Calculated properties

With PET-OMat-S (machine-learned potential), we obtain for BiIn3Ni2 (Fmm2) a formation energy from the elements of -0.06 eV atom⁻¹. With MACE-MPA-0 (machine-learned potential), we obtain for Ti4NiAu3 (P4/mmm) a formation energy from the elements of -0.34 eV atom⁻¹.